First-principles data

cesium gold iodide Cs₂AuI [Fm3̄m, cubic] | HSE06 | computed lowest direct bandgap 3.660 eV